Sn2SrTe3 (#26) by HSE -> theoretical band gap E_g 0.90 eV
GaPtF6 (#2) by r²SCAN -> bulk modulus 43 GPa
HgLiI (#63) by r²SCAN+rVV10 -> shortest Li–I bond length 2.75 Å, shortest Li–Hg bond length 3.09 Å
AuAg3O2 (#166) by r²SCAN -> Bader partial charge averaged over Ag sites 0.54 e, Bader partial charge averaged over Au sites 0.34 e, Bader partial charge averaged over O sites -0.98 e
SiH2Br2 (Fdd2) by HSE -> theoretical E_g (direct) 5.89 eV, theoretical band gap in the presence of spin-orbit coupling 5.78 eV
Sr2FeZrO6 (P4/mmm) by r²SCAN+U -> shortest Fe–O bond length 1.84 Å, shortest Zr–O bond length 2.03 Å, shortest Sr–O bond length 2.72 Å
Rh6MoV (#187) by r²SCAN -> bulk modulus 288 GPa
PtHgMgO4 (#74) by r²SCAN shifted to the HSE06 gap -> static refractive index n(0) 2.32, optical permittivity ε_opt 5.38, 589 nm refractive index 2.44, long-wavelength refractive-index anisotropy 0.259, Δn at 589 nm 0.296, E_onset (direct absorption, α = 1/μm) 3.12 eV